DFT results

1. model 3 of the SiO$_{2}$/Si(001) interface, Si dangling bond (backed by three Si, a centre of the Pb family) near the interface, 0.9 Å into the Si from interface 1, total charge +1, reaction: Si-F → bare Si + F in a nearby bond: r2SCAN meta-GGA (remark: one path at one site in one model; more than one step, with one saddle converged; not checked against measurements) transition-state total energy relative to the neutral passivated site plus a hole at the Si valence-band top 3.19 eV